Computed values

Q: What does rev-vdW-DF2 give for a 2D form of indium gallium sulfide InGaS2 (bilayer, 0° twist, S at the hollow site)?
A: The binding energy of the two layers is 0.253 J/m².

Task: estimate the DFT (LDA) result for Ni2GaAl (P4/mmm) (remark: doubtful: it includes the strain energy of another functional's geometry).
Answer: formation energy -0.54 eV per atom

Q: What does DFT-PBE give for a 2D form of GeSb2Te4 (two monolayers stacked with a 180° twist, tellurium above deeper-lying tellurium)?
A: The calculated band gap is 0.00 eV.

Q: What does DFT-r2SCAN give for a sheet of GaSe (two layers, parallel, Se over Ga)?
A: The electron affinity is 3.75 eV.

Task: estimate the PBE+D3(BJ) result for a sheet of GaTe (two layers, turned 180°, Te over Ga).
Answer: lattice constant a 4.076 Å, mean distance to the nearest neighbour 2.562 Å, height between the outermost atoms 13.38 Å and spacing of the two layers' centres 8.365 Å

Q: What does PET-MAD-S 1.6 (machine-learned potential) give for In3AlAs2P2 (Cm) (4 + 4 superlattice)?
A: The volume is 25.6 Å³ per atom.

Task: estimate the DFT-HSE06 result for a 2D form of SrPbPI (remark: doubtful).
Answer: ionization potential 6.53 eV

Task: estimate the MACE-MPA-0 (machine-learned potential) result for tetragonal Mg2Zn2SSe2Te (P-42_1m) ((2+2) SL).
Answer: volume 25.9 Å³ per atom

Task: estimate the DFT-PBE result for monoclinic Pb4C2SiGe (Pm) ((1+1) SL).
Answer: density of states within about 0.4 eV of the Fermi level 0.248 states/eV per atom

Q: What does DFT-PBEsol give for a 2D form of vanadium sulfide VS2 (bilayer, 180° twist, S above a hollow site)?
A: The work function is 6.12 eV.

Q: What does DFT (LDA) give for hexagonal WTeSe (P6_3mc)?
A: The formation energy is -0.32 eV per atom.

Q: What does PET-OMat-S (machine-learned potential) give for orthorhombic La2Pt2SiGe (Imm2) ((1+1) SL)?
A: The volume is 22.9 Å³ per atom.

Q: What does DFT-PBE give for tetragonal yttrium tantalum niobium oxide Y2TaNbO8 (P-4m2) ((1+1) SL)?
A: The formation energy is -3.17 eV per atom.

Q: What does HSE06@PBE give for a sheet of Sb2SeTe2?
A: The calculated band gap is 1.18 eV.

Q: What does RPBE give for SiGeN2O (Cm) (2 + 2 superlattice)?
A: The mean electron effective mass is 0.46 electron masses.

Q: What does WC give for tetragonal magnesium cadmium telluride MgCdTe2 (P-4m2)?
A: The calculated band gap is 1.40 eV.

Q: What does DFT-PBEsol give for orthorhombic SnSi2CGe2 (Imm2)?
A: The lattice constant a is 3.602 Å, the lattice constant b is 3.842 Å, the lattice constant c is 16.48 Å, the density is 4.837 g/cm³, the mean distance to the nearest neighbour is 2.224 Å and the mean distance from Sn to its 2 nearest neighbours is 2.262 Å.

Task: estimate the DFT (LDA) result for a 2D form of ScSbTe3 (bilayer, 180° twist, Te on top of Sb) (remark: doubtful).
Answer: ionization potential 3.55 eV

Q: What does MACE-MPA-0 (machine-learned potential) give for orthorhombic In2Ga2P2SbAs (Pmm2) ((2+2) SL)?
A: The formation energy is -0.23 eV per atom.

Task: estimate the PET-OMat-S (machine-learned potential) result for tetragonal Bi-Zn compound Bi2Zn (I4/mmm).
Answer: volume 27.3 Å³ per atom

Q: What does WC give for Si3CSn2 (Cm)?
A: The density of states within about 0.4 eV of the Fermi level is 0.388 states/eV per atom.

Q: What does PET-OMat-S (machine-learned potential) give for cubic Fe-W compound FeW (Pm-3m) ((1+1) SL)?
A: The shear modulus (Hill average) is 60.52 GPa, the Young's modulus (Hill average) is 167.2 GPa and the Poisson's ratio (Hill average) is 0.381.

Q: What does MACE-MPA-0 (machine-learned potential) give for trigonal yttrium bismuth scandium oxide YBiSc2O6 (P-3m1) ((1+1) SL)?
A: The formation energy is -3.07 eV per atom.

Task: estimate the WC result for a 2D form of platinum telluride PtTe (2L, parallel, top-layer Te over bottom-layer Pt).
Answer: density of states within about 0.2 eV of the Fermi level 0.556 states/eV per atom